DFT results

Crystal  Symmetry  System  Functional  Result
cubic AlSi₃₁C₂₈N₄  P4̄3m  -  r²SCAN  density 3.28 g/cm^3; cohesive energy E_c 6.31 eV atom⁻¹; N(E_F) 0.076 per eV per atom
TiGa3  Pm-3m  -  r²SCAN  formation energy from the elements -0.3 eV atom⁻¹
rhombohedral Cd₆TeO₆F₆  R3̄  -  r²SCAN  density 6.67 g/cm^3; cohesive energy E_c 3.49 eV atom⁻¹
tetragonal HgCd₂ZnSe₄  I4̄2m  -  r2SCAN+rVV10  compression modulus 57 GPa
tetragonal Ca₂Sb  I4/mmm  -  r²SCAN  elastic shear modulus 29 GPa; E 70 GPa
orthorhombic CuNi₈F₂₄  Pmmm  wavelength: 555, thickness: 200  r²SCAN  b* -3; C* 23; total solar absorptance of a smooth, flat surface 71 %; daylight transmittance at a film thickness of 200 nm 10 %; width of the energy window where the principal components of Re ε differ in sign 0.00 eV; difference in reflectivity between polarization directions at a wavelength of 555 nm 6 points
monoclinic Mn₄Co₄GeSi₃  Pm  -  r²SCAN  net magnetization 1.3 μB per atom
tetragonal Pa₂GeSi₅  P4/mmm  -  r2SCAN, intrinsic part, bands filled at 300 K  r2SCAN SHC -444 ħ/e S/cm; r²SCAN intrinsic SHC for a spin current polarized along its flow direction 25 ħ/e S/cm
trigonal ZnGa₄Se₅  P3̄m1  -  an independent-particle absorption spectrum (r2SCAN, shifted to HSE06's gap)  theoretical energy of the absorption threshold above the fundamental gap 0.30 eV; birefringence at 589 nm 0.033; n at 589 nm 2.89
RaIn4S7  Pc  -  r²SCAN  net magnetization 0.0 μB per atom
tetragonal Ag₂MgSiTe₄  I4̄  -  HSE  theoretical minimum direct band gap 1.75 eV
monoclinic SrLaGaSnO₆  Pc  -  HSE  net magnetization 0.0 μB per atom